Calculated properties

Task: estimate the DFT (r2SCAN) result for Li2SiTe3 (Cc, No. 9).
Answer: mean atomic volume 29.8 Å³ per atom